First-principles data

rev-vdW-DF2 predicts that the band of the bend of CH bonded to two C and Hf (mixed with the C-C stretch of CH bonded to two C and Hf; O-C stretch of CH3 bonded to O; the 2nd highest in wavenumber of 5 such; 6 modes per cell) at the reacting site after the step O-H* + Hf(MeCp)2Me(OMe) → O-Hf(MeCp)2(OMe)* + CH4 on OH-terminated α-cristobalite SiO2(101) with 4.9 single Si-OH groups per nm² (1.6 nm² supercell) (remark: not checked against measurements; the product may have lower forms) has an infrared intensity (per cell, field normal to the surface) of 76 km/mol.
HSE06 on r2SCAN geometries predicts that an H atom (neighbours Zn at 1.66 Å (which has 3 O), Zn at 1.76 Å (4 O); nearest O at 2.66 and 2.73 Å) at an O vacancy holding one H (charge -1; as H on metal; the missing O was bonded to 1 In, 1 Ga and 1 Zn; nearest metals In at 1.7 Å, Ga at 1.8 Å, Zn at 2.1 Å, Zn at 2.8 Å and Ga at 3.1 Å) in a-InGaZnO4 (cooling rate 3 K/ps) (remark: such values missed their lab check, which had only other elements; a learned potential made the glass; metals trap two of the electrons, and in HSE06 such forms are almost never as stable as charge +1) has a quadrupole coupling C_Q of ²H of -0.042 MHz and a field-gradient asymmetry η of 0.77.
RPBE ΔSCF on r2SCAN+rVV10 geometries gives a surface Ru atom (bonded to H and 9 Ru, and to C of the adsorbate; level with the adsorbate-free surface's top heavy atom) beside reacted EtI (split into C2H5 (on Ru) and I (on Ru)) on pristine Ru(0001) (adsorbed at an areal density of 0.99/nm²) (remark: its lab check passed, but had no case like this; other products may be lower) a core-level Ru 3d5/2 binding energy (from the Fermi level, calibrated to one measured line) of 279.79 eV and a core-level Ru 3d5/2 binding-energy shift (relative to the substrate's own line) of -0.21 eV.
HSE06-D3//r2SCAN+rVV10 gives ZnEt2 adsorbed on fluorinated monoclinic HfO2(001), with 7.6 bridging F per nm² (coverage 0.95 per nm², intact) (remark: not checked against measurements; one of several forms of this termination; the surface is metastable, as it has a lower form) an adsorption energy (negative if bound) of -1.29 eV.